{"formula": "W2Mo4C5Si", "sg": "P3m1", "xc": "r²SCAN+SOC", "formation energy [eV/atom]": -0.14}
{"formula": "Ta4WCr intermetallic", "sg": "P4/mmm, No. 123", "xc": "HSE06", "calculated band gap [eV]": 0.00}
{"formula": "La2NiAg intermetallic", "sg": "R3m, No. 160", "xc": "LDA (VWN)", "density of states within about 0.2 eV of the Fermi level [states/eV per atom]": 0.819, "mean Fermi velocity [10⁵ m/s]": 2.986}
{"formula": "La2Pd2SnAs (lanthanum palladium tin arsenide)", "sg": "P-6m2, No. 187", "case": "at 2 GPa", "xc": "PET-OMat-S (machine-learned potential)", "volume [Å³/atom]": 23.8}